bare (110) face of NiAl, surface Al atom (bonded to 6 Ni and 2 Al, and to N of the adsorbate; 0.2 Å above the adsorbate-free surface's top heavy atom) beside intact adsorbed HNMe2, 1.08 nm⁻² coverage by r2SCAN+rVV10 => Al-Ni bond length (min) 2.50 Å, longest Al–Ni bond length 2.73 Å, d_min(Al–Al) 2.87 Å, largest bond length d(Al–Al) 2.90 Å, Al–N bond length to the adsorbate 2.11 Å
hydroxylated monoclinic HfO2(-111) surface (2.3 terminal OH/nm², 2.3 bridging OH/nm²), As atom (bonded to 3 H, and to Hf of the surface) of intact adsorbed AsH3, 0.76 nm⁻² coverage by r2SCAN+rVV10 => As-H bond length (min) 1.50 Å, longest As–H bond length 1.52 Å, As(adsorbate)-Hf(surface) bond distance 2.99 Å, height above the topmost non-hydrogen atom of the adsorbate-free surface 1.1 Å
B- and P-doped silica glass with B:P:Si = 3:2:14 (simulated as Si28B6P4O75), reaction Si-O + H2O → Si-OH + H-O of one molecule with one Si-O bond, one site selected for low TS energy, d(Si–O) = 1.66 Å, ∠Si–O–P = 123°, attacked Si with 4 O neighbors, leaving O with 1 P and 1 Si by PBE0-D3(BJ) on r2SCAN+rVV10 geometries (remark: the glass is a bond-switching model) => calculated Γ-point band gap of the cell before the molecule is introduced 7.81 eV
a 2-atom Ta cluster on bare GaN(10-10), lowest flat-lying form by r2SCAN+rVV10 => shortest Ta-Ta distance in the cluster 2.83 Å, nearest-neighbor distance to a surface N atom 1.91 Å, Σq_Bader over the cluster atoms 2.60 e, Σm_Hirshfeld over the cluster atoms (spin only) 1.7 Bohr magnetons, adhesion energy relative to the free cluster frozen in its supported geometry (positive = bound) 9.30 eV
ion-pair production in the gas phase (e + SiF3(SH) → SiF2(SH)⁺ + F⁻ + e) by ωB97M-V//ωB97X-D3(BJ) (remark: not checked against measurements) => thermochemical reaction threshold ΔE(0 K) 11.33 eV
cyclic fragment cyclo[C(CH2CH3)(SiI2)CHCHCHCH] on Ru/Si-terminated RuSi(110) with CsCl-type structure by r2SCAN+rVV10//rev-vdW-DF2 (remark: the same calculation in rev-vdW-DF2 missed its lab check) => formation energy ΔEf with respect to gaseous CH4, SiH4, HI and H2 3.86 eV
the reaction cyclo[C(CC)CHCHCCHCH]* + O* → cyclo[C(CC)CCHCCHCH]* + OH* on Ru(10-11) by RPBE//rev-vdW-DF2 (remark: not checked against measurements) => energy of reaction with all species adsorbed separately 0.76 eV
SrIn (Fdd2), r2SCAN structure, axes c < a < b by DFT-PBEsol => ρλ along the a axis at constant λ 55.8 ×10⁻¹⁶ Ω m², ρλ along the b axis at constant λ 86.3 ×10⁻¹⁶ Ω m², ρλ along the c axis at constant λ 109 ×10⁻¹⁶ Ω m², ρλ (constant λ, from direction-averaged σ) 77.5 ×10⁻¹⁶ Ω m²
a-InGaZnO4, Zn atom (bonded to 4 O; 3.46 Å from the defect) at interstitial H (charge +1; as a hydroxyl; nearest metals Zn at 2.4 Å, In at 2.7 Å, In at 2.9 Å, Zn at 2.9 Å and In at 2.9 Å) by HSE06 on r2SCAN geometries (remark: such values missed their lab check; a learned potential made the glass; includes a lasting rearrangement of the glass) => nuclear quadrupole coupling constant C_Q of ⁶⁷Zn 18.8 MHz
gas-phase dissociative ionization e⁻ + GaMe2(tBu) → GaMe(tBu) + CH3⁺ + 2 e⁻ by r2SCAN-D4//ωB97X-D3(BJ) (remark: not checked against measurements) => thermochemical reaction threshold ΔE(0 K) 13.07 eV
1T-ZrSe2 (monolayer, free-standing), defect: Cl adatom by r2SCAN+rVV10 => charge state with the lowest formation energy at midgap EF -1 e
YB12 (Fm-3m), r2SCAN-optimized geometry by LAK + Boltzmann transport with a constant mean free path (remark: not checked against measurements) => [ρ(B) − ρ(0)]/ρ(0) (orbital, B ⊥ J, mean of three axes, Bλ = 100 T nm) 0.31 %, [ρ(B) − ρ(0)]/ρ(0) (orbital, B ⊥ J, mean of three axes, Bλ = 1000 T nm) 14 %, orbital Δρ∥/ρ0 averaged over three axes at Bℓ = 100 T·nm 0.16 %, orbital Δρ∥/ρ0 averaged over three axes at Bℓ = 1000 T·nm 5.5 %
NH2/NH3-terminated AlN(0001) (3:1, one ligand on every top Al) after HF adsorption at 6.0 nm⁻², removal of one surface atom as NH3(g), 1.00 nm² surface cell by RPBE//r2SCAN+rVV10 (remark: not checked against measurements; an upper bound; the polar slab has an unscreened field) => ΔE_removal at the most favorable site found, with any ligands drawn from the surface 0.20 eV
a shorted capacitor of polar (Pca21) Hf0.5Zr0.5O2 (111) between Ru(0001) electrodes, 6 cation planes thick, ordered alloy, hcp Ru strained to fit the film, abrupt single-domain model, polarization counted from cubic fluorite, polarized from bottom to top, with one added O atom just above cation plane 5 from the bottom (by its place in the cubic fluorite), one per 45 Å², neutral cell by LDA on r2SCAN+rVV10 geometries (remark: not checked against measurements) => formation energy of the added O (relative to O2 at 0 K, uncorrected) 0.73 eV
gas-phase dissociative electron attachment e⁻ + Zr(OMe) → Zr + OCH3⁻ by CCSD(T)//ωB97X-D3(BJ) (remark: not checked against measurements; an atom's spin-orbit lowering may be too small) => thermochemical reaction threshold ΔE(0 K) 3.40 eV
Au (Fm-3m), interstitial H, in the lowest form on its migration path by DFT-PBEsol (remark: this method missed its lab check) => relaxation volume 4.3 Å³